Formula	Symmetry	Case	Method	Remark	Result
hydroxylated α-Al₂O₃(0001) with 15.3 bridging OH per nm²	-	reaction O-H* + Si(OMe)4 → O-Si(OMe)3* + MeOH (first ligand exchange), slab area 1.37 nm² per cell	r²SCAN+rVV10	-	new Si-O bond length in the product 1.60 Å
one Au atom adsorbed on the Cu(110) slab with an applied equibiaxial tensile strain of 1.5%	-	-	PBEsol	the same calculation in r2SCAN+rVV10 missed its lab check on metal adatoms	adatom adsorption energy E_ads (gas-phase atom as zero, negative if bound) -3.955 eV
hydroxylated monoclinic HfO2(001), with 7.6 bridging OH per nm²	-	C atom (in C9H21O3Ti; bonded to 3 H and C; one of 6 alike) of the adsorbed product of the step O-H* + Ti(OiPr)4 → O-Ti(OiPr)3* + iPrOH, coverage 0.95 per nm²	r²SCAN ΔSCF on r²SCAN+rVV10 geometries	not checked against measurements; the product may have lower forms	core-level C 1s binding-energy shift (relative to C bonded to 3 H and C in gaseous Ti(OiPr)4) -0.35 eV; initial-state part of the C 1s shift (relative to C bonded to 3 H and C in gaseous Ti(OiPr)4) 0.59 eV; final-state (screening) part of the C 1s shift (relative to C bonded to 3 H and C in gaseous Ti(OiPr)4) -0.94 eV
amorphous InGaZnO₄ generated with a cooling rate of 3 K/ps	-	O atom (bonded to 1 In and 2 Ga; 2.20 Å from the defect) at interstitial H (charge +1; as a hydroxyl; nearest metals Ga at 2.5 Å, In at 2.7 Å, Ga at 2.9 Å, In at 3.1 Å and Zn at 3.1 Å)	r2SCAN	not checked against measurements; a learned potential made the glass; without the cell's charged background, about 0.2 eV higher per unit of positive charge; with the core hole its sign may differ	initial-state O 1s binding energy relative to the average for oxygen in the defect-free film 0.28 eV; initial-state contribution to the O 1s binding energy shift, referenced to the same atom with no defect present 0.23 eV
amorphous Ga-Zn mixed oxide with a molar Ga-to-Zn ratio of 5:1	-	Zn atom (bonded to 4 O; 2.41 Å from the defect) at interstitial H (charge -1; as a hydroxyl; nearest metals Ga at 2.3 Å, Zn at 2.4 Å, Ga at 2.6 Å, Ga at 3.1 Å and Zn at 3.2 Å)	r2SCAN	such values missed their lab check; a learned potential made the glass; metals trap two of the electrons	C_Q (e²qQ/h) of ⁶⁷Zn 26.6 MHz; asymmetry parameter η of the electric field gradient tensor 0.86
single H substituting for one O in amorphous In–La oxide of composition In:La = 5:1	-	-	r2SCAN	a learned potential made the glass; not checked against measurements	site-to-site standard deviation of the H incorporation energy into the vacancy from H₂ gas, per H, q = 0 (empty) and q = +1 (filled), E_F at the CBM 0.32 eV; site-to-site standard deviation of the H incorporation energy into the vacancy from H₂ gas, per H, q = +2 (empty) and q = +1 (filled), E_F at the CBM 0.16 eV
cubic ordered In₀.₂₅Al₀.₇₅P	#215	platinum substitutional on aluminum, ordered alloy, chemical potentials referenced to the elemental phases	HSE06	a hybrid suits this metal reservoir poorly; not checked against measurements	defect formation energy at mid-gap 2.33 eV; stable charge state q at midgap E_F 0.00 e; formation energy E_f of the defect with charge +1 for a Fermi level at the top of the valence band 1.66 eV; formation energy E_f of the defect with charge 0 for a Fermi level at the top of the valence band 2.33 eV; formation energy E_f of the defect with charge -1 for a Fermi level at the top of the valence band 3.57 eV; formation energy E_f of the defect with charge -2 for a Fermi level at the top of the valence band 5.53 eV
amorphous In-Ga mixed oxide with a molar In-to-Ga ratio of 3:1	-	O atom (bonded to 4 In; 3.31 Å from the defect) at an O vacancy (charge +2; the missing O was bonded to 2 In and 1 Ga; nearest metals Ga at 2.3 Å, In at 2.5 Å, In at 2.5 Å, Ga at 2.6 Å and In at 2.9 Å)	HSE06 on r²SCAN geometries	such values missed their lab check; a learned potential made the glass	¹⁷O quadrupolar coupling constant C_Q -1.88 MHz
adsorbed Bi 4-mer on clean rutile-type TiO₂(110)	-	adsorption only, no surface reaction	rev-vdW-DF2	the same calculation in r2SCAN+rVV10 missed its lab check; depends on the slab's thickness	E_upright/heaped − E_flat -0.77 eV
W2N	I41/amd	free-standing 0.38 nm thick (101) film, 6 atomic layers, both faces W-terminated and cut 0.94 Å above the next N/W layer, 300 K, current along [1-1-1]	r2SCAN	not checked against measurements	ballistic electrical conductance per unit transverse length 4.95 G₀/nm; conductance per unit cross-section in the ballistic limit 1.02 ×10¹⁵ S/m²; ballistic G/A as a fraction of the bulk value 1.25; relative conductivity σ/σ_bulk (constant-τ approximation, same τ for both) 0.857
rhombohedral BaTiO₃	-	nickel substitutional on barium	HSE06	this method missed its lab check on levels	E_ZPL (electron capture, initial charge +1) 2.75 eV; relaxation energy for electron capture in charge state +1 1.48 eV; mean phonon energy of the q → q − 1 electron-capture transition with q = +1 70 meV; S (Huang–Rhys, lower bound) for e⁻ capture at q = +1 21.0; classical barrier for nonradiative electron capture in the +1 charge state 0.27 eV; emission peak energy for radiative electron capture in charge state +1 1.27 eV
surface reaction Si₂H₆* → SiH₃SiH₂* + H* on nickel-terminated δ-Ni₂Si(100) (axes b < a < c) precovered with 13.4 silicon atoms/nm²	-	cell cross-section 1.05 nm^2	RPBE//rev-vdW-DF2	not checked against measurements; the surface itself rearranges	reaction energy E_rxn, non-interacting separate adsorbates -1.40 eV